cobalt disilicide, densely packed step exposing a triangular microfacet (step B) on the (111) facet, fluorite structure, unreconstructed, terrace ending in a whole Si-Co-Si layer, one layer high, from the vicinal (221) surface with terraces 10.8 Å wide, second lowest-energy edge termination in PBEsol at midway chemical potentials, whose least coordinated atom is Si with 4 neighbours, with 1 more Si atom per period than the crystal and its terraces would have, for the Co atom with 6 neighbours within 2.76 Å; DFT (PBEsol); outward displacement from the bulk position normal to the vicinal surface: 0.02 Å; mean bond strain with respect to the bulk crystal: -0.1 %; centre of gravity of the occupied d states referenced to the Fermi energy: -1.93 eV
ruthenium monoaluminide in Pm$\bar{3}$m, cubic, step running along the [1$\bar{1}$0] direction on the (110) facet, one-layer step without reconstruction, taken from a (2 2 $\bar{1}$) vicinal with 6.0 Å terraces, most stable PBEsol edge at the centre of the chemical potential window, lowest coordination at Al (CN 7), 0.5 more Al per period along the step than bulk and terraces account for, reported for the Al atom of CN 7, counting neighbours out to 3.09 Å; DFT (PBEsol); outward displacement from the bulk position normal to the vicinal surface: -0.15 Å; mean bond strain with respect to the bulk crystal: -2.6 %
nickel monoaluminide in Pm$\bar{3}$m, cubic, step running along the [001] direction on the (110) facet, one-layer step without reconstruction, taken from a (210) vicinal with 6.1 Å terraces, most stable PBEsol edge at the centre of the chemical potential window, lowest coordination at Al (CN 8), 0.5 more Al per period along the step than bulk and terraces account for, reported for the Al atom of CN 8, counting neighbours out to 2.98 Å; DFT (PBEsol); outward displacement from the bulk position normal to the vicinal surface: -0.07 Å; mean bond strain with respect to the bulk crystal: -1.3 %
copper in Fm$\bar{3}$m, cubic, densely packed step exposing a triangular microfacet (step B) on the (111) facet, unreconstructed monatomic step, vicinal (331) surface, terrace width 5.1 Å, Cu atom with coordination number 11 (cutoff 3.03 Å); DFT (PBEsol); outward displacement from the bulk position normal to the vicinal surface: 0.01 Å; mean bond strain with respect to the bulk crystal: -0.4 %; centre of gravity of the occupied d states referenced to the Fermi energy: -2.83 eV
molybdenum in Im$\bar{3}$m, cubic, step running along the [1$\bar{1}$0] direction on the (110) facet, unreconstructed monatomic step, vicinal (9 9 $\bar{2}$) surface, terrace width 14.1 Å, Mo atom with coordination number 9 (cutoff 3.25 Å); DFT (PBEsol); outward displacement from the bulk position normal to the vicinal surface: -0.16 Å; mean bond strain with respect to the bulk crystal: -2.5 %; centre of gravity of the occupied d states referenced to the Fermi energy: -2.42 eV
NiSi2, B step (close-packed, with a triangular microfacet) on the (111) surface, fluorite structure, unreconstructed, terrace ending in a whole Si-Ni-Si layer, one layer high, from the vicinal (221) surface with terraces 11.0 Å wide, lowest-energy edge termination in PBEsol at midway chemical potentials, whose least coordinated atom is Ni with 6 neighbours, stoichiometric, mean over the Si atoms with 7 neighbours within 2.80 Å; DFT (PBEsol); outward displacement from the bulk position normal to the vicinal surface: -0.02 Å; mean bond strain with respect to the bulk crystal: -0.8 %
scandium trialuminide, [11$\bar{2}$]-oriented open step edge on the (111) face, L12 structure, unreconstructed, one layer high, from the vicinal (132) surface with terraces 5.8 Å wide, second lowest-energy edge termination in PBEsol at midway chemical potentials, whose least coordinated atom is Al with 6 neighbours, with 0.33 fewer Sc atoms per period than the crystal and its terraces would have, mean over the Al atoms with 11 neighbours within 3.46 Å; DFT (PBEsol); outward displacement from the bulk position normal to the vicinal surface: 0.10 Å; mean bond strain with respect to the bulk crystal: 0.1 %
aluminium in Fm$\bar{3}$m, cubic, [11$\bar{2}$]-oriented open step edge on the (111) face, unreconstructed monatomic step, vicinal (132) surface, terrace width 5.7 Å, Al atom with coordination number 8 (cutoff 3.41 Å); DFT (PBEsol); outward displacement from the bulk position normal to the vicinal surface: -0.03 Å; mean bond strain with respect to the bulk crystal: -0.7 %
tungsten silicide, step running along the [1$\bar{1}$1] direction on the (110) facet, C11b structure, unreconstructed, one layer high, from the vicinal (3 2 -1) surface with terraces 9.8 Å wide, second lowest-energy edge termination in PBEsol at midway chemical potentials, whose least coordinated atom is Si with 5 neighbours, with 1 more Si atom per period than the crystal and its terraces would have, for the Si atom with 7 neighbours within 3.13 Å; DFT (PBEsol); outward displacement from the bulk position normal to the vicinal surface: -0.03 Å; mean bond strain with respect to the bulk crystal: -0.1 %
titanium(III) nitride in Fm$\bar{3}$m, cubic, step running along the [011] direction on the (100) facet, one-layer step without reconstruction, taken from a (9 $\bar{1}$ 1) vicinal with 13.4 Å terraces, most stable PBEsol edge at the centre of the chemical potential window, lowest coordination at N (CN 3), 0.5 more N per period along the step than bulk and terraces account for, reported for the N atom of CN 3, counting neighbours out to 2.53 Å; DFT (PBEsol); outward displacement from the bulk position normal to the vicinal surface: -0.10 Å; mean bond strain with respect to the bulk crystal: -8.4 %
PbTe in Fm-3m, (110) surface, 16.2 Å slab, relaxed in the 1×1 cell, cut between atomic planes 2.31 Å apart, with Pb and Te outermost on both sides, on one of the slab's two faces, for the outermost Te atom; r2SCAN meta-GGA; out-of-plane displacement Δz from the bulk site (positive outward): 0.06 Å; displacement parallel to the surface from the ideal bulk site: 0.01 Å; Bader charge: -0.72 e; closest Te-Pb contact: 3.066 Å
moly disilicide, step running along the [3$\bar{3}$1] direction on the (110) facet, C11b structure, unreconstructed, one layer high, from the vicinal (3 2 -3) surface with terraces 5.6 Å wide, mean over the Si atoms with 9 neighbours within 3.13 Å; DFT (PBEsol); outward displacement from the bulk position normal to the vicinal surface: 0.11 Å; mean bond strain with respect to the bulk crystal: 0.7 %
aluminum(III) oxide in R$\bar{3}$c, rhombohedral, (10$\bar{1}$1) surface plane, corundum-type, slab thickness 15.7 Å, 1×1 cell, relaxed, cut across a 0.44 Å interlayer spacing, O termination on both faces, for O at a depth of 1.45 Å from the outermost atom; r2SCAN meta-GGA; out-of-plane displacement Δz from the bulk site (positive outward): 0.20 Å; displacement parallel to the surface from the ideal bulk site: 0.23 Å; Bader charge: -1.68 e; closest O-Al contact: 1.811 Å
Ru in P63/mmc, (11-20) surface, 16.2 Å slab, relaxed in the 1×1 cell, cut between atomic planes 1.35 Å apart, for the outermost Ru atom; r2SCAN meta-GGA (remark: r2SCAN probably overstates the clean faces' magnetism); out-of-plane displacement Δz from the bulk site (positive outward): -0.09 Å; displacement parallel to the surface from the ideal bulk site: 0.00 Å; Bader charge: -0.02 e; nearest-neighbor Ru-Ru distance: 2.6 Å; local magnetic moment: 0.98 μB
C in Fd-3m, (110) surface, 18.9 Å slab, relaxed in the 1×1 cell, cut between atomic planes 1.26 Å apart, for the C atom 2.35 Å below the outermost atom; r2SCAN meta-GGA; out-of-plane displacement Δz from the bulk site (positive outward): 0.00 Å; displacement parallel to the surface from the ideal bulk site: 0.00 Å; Bader charge: -0.01 e; nearest-neighbor C-C distance: 1.538 Å